DFT results

LAK on r2SCAN geometries predicts that an O atom (bonded to 3 In and 1 Zn; 3.99 Å from the defect) at an O vacancy holding one H (charge -1; as H on metal; the missing O was bonded to 2 Ga and 1 Zn; nearest metals Zn at 1.4 Å, Ga at 1.4 Å, Ga at 2.0 Å, Zn at 3.4 Å and Zn at 3.7 Å) in amorphous InGaZnO4 (cooled at 3 K/ps) (remark: such values missed their lab check; a learned potential made the glass; it may ionize in a larger cell; metals trap two of the electrons, and in HSE06 such forms are almost never as stable as charge +1) has a quadrupole coupling C_Q of ¹⁷O of 1.79 MHz.